Calculated properties

1. K2Mg2SbBi [P4mm]: HSE06 hybrid DFT computed E_gap 1.42 eV
2. Bi4SeSTe4 [Pm]: OFR2 computed E_gap 0.67 eV
3. AgCuZnGeTe4 [I-4], -1% biaxial strain in the (001) plane: HSE06 hybrid DFT (remark: doubtful) computed E_gap 0.37 eV
4. Ta-Mn-Co-Al compound TaMnCoAl [F-43m], (110) biaxial strain, ε = +0.8%: HSE03 computed E_gap 1.18 eV